{"formula": "ε-NbN", "sg": "P63/mmc", "xc": "DFT-r2SCAN", "ε″ (interband, 0.5 eV)": 126, "ε″ (interband, 0.75 eV)": 93, "ε″ (interband, 1 eV)": 60, "ε″ (interband, 1.25 eV)": 59, "ε″ (interband, 1.5 eV)": 41, "ε″ (interband, 2 eV)": 19}
{"formula": "TiNb12In3", "sg": "Pmmm, No. 47", "xc": "DFT-r2SCAN", "ε″ (interband, 0.5 eV)": 132, "ε″ (interband, 0.75 eV)": 66, "ε″ (interband, 1 eV)": 47, "ε″ (interband, 1.25 eV)": 42, "ε″ (interband, 1.5 eV)": 34, "ε″ (interband, 2 eV)": 25}